First-principles data

AlGa2In4As7 in C2, monoclinic, +1.6% biaxial strain in the (001) plane by MACE-MPA-0 (machine-learned potential) => volume 27.4 Å³/atom
Mg2PbSe2Te in Immm, orthorhombic, +2.25% uniaxial strain along [001], other dimensions held by B3PW91 => calculated band gap E_g 1.44 eV
AgScSe2 in C2/m, monoclinic by rSCAN (remark: doubtful: it includes the strain energy of another functional's geometry) => ΔE (vs. P3m1 phase) -2.05 meV atom⁻¹
Sn4PtIrCaSr in Amm2, orthorhombic, +1% biaxial strain in the (001) plane, other dimensions held by DFT-r2SCAN => D(E) averaged from about 0.2 eV below to about 0.2 eV above E_F 0.381 states/eV per atom, strain energy 3.067 meV atom⁻¹, ⟨σ_∥⟩ (tension positive) 1.975 GPa